At the r²SCAN+rVV10 on rescaled r²SCAN geometries level, H trapped at a vacancy of Ti in TiTaN2 (space group I41/amd) (remark: not checked against measurements; the real crystal is probably full of vacancies, unlike this ideal one) shows a base-10 logarithm of the number of vacancies per host atom needed to bind half of the hydrogen atoms at 100 °C of -15.1, a base-10 logarithm of the number of vacancies per host atom needed to bind half of the hydrogen atoms at 400 °C of -8.5 and a base-10 logarithm of the number of vacancies per host atom needed to bind half of the hydrogen atoms at 800 °C of -5.5.